PBE predicts that tetragonal Ni2HgSi (110) [P4/mmm] (12.1 Å thick) has a density of states within about 0.2 eV of the Fermi energy of 0.488 states/eV per atom.
PBE predicts that tetragonal HfZrN2 (110) [P4/mmm] (6.9 Å thick) has a density of states within about 0.2 eV of the Fermi energy of 0.370 states/eV per atom.
LDA gives trigonal Sn2GeSi (11-20) [P3m1] (H-passivated thin film, t = 4.3 Å) an EA of 3.19 eV.
LDA gives monoclinic PdNiGeSi [P21] a density of states within about 0.2 eV of the Fermi energy of 0.311 states/eV per atom.
r²SCAN gives monoclinic WMo [C2/m] a density of states within about 0.4 eV of the Fermi energy of 0.516 states/eV per atom.
PBE predicts that orthorhombic In4PAs2Sb [Pmm2] has an enthalpy of formation of -0.19 eV atom⁻¹.
r²SCAN gives trigonal GaAlAs2 [P3m1] an a-axis length of 4.000 Å and a lattice constant c of 26.34 Å.
PBE+D3 predicts that a free-standing 2D crystal of monoclinic Bi2Sb2Se3STe2 [Pm] (thickness 1 layer) has a calculated smallest direct gap of 1.298 eV.
In the lab, Ge (Fd-3m) shows a = 5.65 Å (single crystal, 300 K) and a density of 5.323 g/cm³ (at STP). PBE gives diamond-cubic Ge [Fd-3m] an a-axis length of 5.757 Å, a density of 5.056 g cm⁻³, a mean distance to the closest neighbouring atom of 2.493 Å and an avg. distance from Ge to its 4 NNs of 2.493 Å.
PBE gives orthorhombic NbMn (010) [Cmmm] (9.0 Å thick) a density of states within about 0.2 eV of the Fermi energy of 1.079 states/eV per atom, a spin polarization near EF of -0.93 % and a highest spin magnetic moment among all atomic sites of 1.969 Bohr magnetons.
PBEsol predicts that monoclinic NiCu (100) [C2/m] (4.0 Å thick) has a γ_surf of 1.96 J m-2.
r2SCAN+SOC predicts that substitutional S on the N site (next to 2 Hf and 4 Ti) in tetragonal Hf3TiC2N2 [P4mm] (1-in-8 replacement) has a density of states within about 0.4 eV of the Fermi energy of 0.204 states/eV per atom.
MS2 predicts that Cd substituting for Al in Ga2AlAsSb2 [P3m1] (1 in 4) (remark: doubtful: it includes the strain energy of another functional's geometry) has a ΔE_sub of 1.20 eV.
PBEsol gives orthorhombic GaAl2Sb3 (010) [Imm2] (19.6 Å thick) a mean distance to the closest neighbouring atom of 2.656 Å, a geometric slab thickness excluding atomic radii of 17.94 Å and a shortest interatomic contact of 2.642 Å.
PET-OMat-S (machine-learned potential) predicts that monoclinic Ga4AlAs5 (010) [Cm] (8.0 Å thick) has a γ_surf of 0.58 J m-2.
PBE predicts that orthorhombic ZrTi2N3 [Immm] has a density of states within about 0.2 eV of the Fermi energy of 0.430 states/eV per atom, a VRH shear modulus G of 161.1 GPa, an E_VRH of 399.9 GPa, a ν_VRH of 0.241, a longitudinal sound velocity vl (polycrystalline) of 8.858 km s⁻¹ and an isotropic aggregate VS of 5.172 km s⁻¹.
PBE gives rhombohedral SnSiGe2 (11-20) [R3m] (H-passivated thin film, t = 4.2 Å) an E_surf with the bulk solid and H2 molecules as reference states of 0.250 J m-2.
MACE-MPA-0 (machine-learned potential) gives orthorhombic TiTaSiGe (100) [Pmmn] (7.2 Å thick) a γ_surf of 1.86 J m-2.
AM05 predicts that a sheet of Hf2Zr2S4TeSe3 (remark: doubtful: it includes the strain energy of another functional's geometry) has an enthalpy of formation of -1.41 eV atom⁻¹.
HSE06 predicts that trigonal Al3NP2 (11-20) [P3m1] (7.2 Å thick) has a calculated smallest direct gap of 2.529 eV.
PBE gives L12 PtFe3 (111) [Pm-3m] (4.3 Å thick) a γ_surf of 1.89 J m-2.
PBEsol gives neutral antisite Co on the Al sublattice (10-fold site) in hexagonal EuCoPdAl9 [P-6m2] (24-site supercell) a total spin magnetic moment of the cell of 13.62 Bohr magnetons and a highest spin magnetic moment among all atomic sites of 6.567 Bohr magnetons.
r²SCAN gives the (111) surface of diamond cubic Si [Fd-3m] (6.3 Å film, hydrogen-capped) an ionization energy of 5.05 eV.
PBEsol predicts that the (11-20) surface of InGaPAs [P3m1] (8.1 Å film) has a mean distance to the closest neighbouring atom of 2.407 Å, a geometric slab thickness excluding atomic radii of 6.628 Å and a shortest interatomic contact of 2.300 Å.
LDA predicts that a (100)-oriented film of WIr (≈11 Å thick, Ir → Rh substitution at the outermost Ir sites) has a workfunction of 5.15 eV.
PBE gives tetragonal CsGeBr3 [I4/mcm] an enthalpy of formation of -1.20 eV atom⁻¹.
vdW-DF gives monoclinic NiAgAl2 (010) [C2/m] (8.5 Å thick) a density of states within about 0.2 eV of the Fermi energy of 0.549 states/eV per atom.
PBEsol predicts that neutral antisite As on the Ga sublattice (site 2 of 2) in orthorhombic Ga3AlAs4 [Amm2] (32-site supercell) has an average outward movement of the atoms coordinating the defect site of 0.123 Å and a largest displacement of a host atom of 0.143 Å.
PBE+D3(BJ) predicts that neutral antisite As on the Ga sublattice (site 2 of 2) in rhombohedral In2Ga2AlAs5 [R3m] (40-site supercell) has a calculated occupied-unoccupied gap of 0.000 eV.
PBEsol gives a (001) film of TiAl2 (about 12 Å thick, with Ge for the outermost Al) a mean distance to the closest neighbouring atom of 2.721 Å, a vertical distance between the top and bottom atoms of 10.26 Å and a distance from a substituent to the closest unsubstituted atom of the slab of 2.794 Å.
HSE06@PBE predicts that the (010) surface of B4N3P [Cm] (5.5 Å film) (remark: doubtful: the cells may differ in a second way, such as a distortion that only some of them made, so their differences needn't come from the stated change) has an EA of 2.49 eV.
HSE06@PBE gives a neutral Ge-on-Si antisite in GeSiO4 [Cmmm] (48-atom cell) a calculated max. energy gap near EF of 4.571 eV and a calculated occupied-unoccupied gap of 4.571 eV.